DFT results

When Re on Bi's site in rhombohedral Bi2Te3 (space group R-3m) is calculated with r2SCAN+rVV10 (remark: the spin is unsure), the unpaired-electron count n_unp at a net charge of +1 is 3, the unpaired-electron count n_unp at a net charge of 0 is 2, the m_loc(Re), q = +1, PAW-sphere projection is 2.25 μB and the m_loc(Re), q = 0, PAW-sphere projection is 1.60 μB. We ran r2SCAN on Mn on Al's site in Ga7AlAs8 (space group F-43m) (an ordered alloy) and found that its unpaired-electron count n_unp at a net charge of 0 is 4, its unpaired-electron count n_unp at a net charge of -1 is 5, its m_loc(Mn), q = 0, PAW-sphere projection is 4.03 μB and its m_loc(Mn), q = -1, PAW-sphere projection is 4.21 μB. When P on O's site in HfSiO4 (space group I41/amd) is calculated with r2SCAN, the unpaired-electron count n_unp at a net charge of +7 is 0.0.